First-principles data

With BSE on r2SCAN, we obtain for PF₃ (Pnma, no. 62) (element: P) a redshift of the first phosphorus K-edge peak from the conduction band onset by the Bethe-Salpeter equation of 7.5 eV and a linear dichroism at the P 1s absorption edge of 1.52 Mb.